r2SCAN meta-GGA predicts that a neutral Cr-on-Zr antisite (site 1 of 4) in Zr7CrN8 in R-3m (48-atom cell, from the pure elements) has a defect formation energy of 2.89 eV.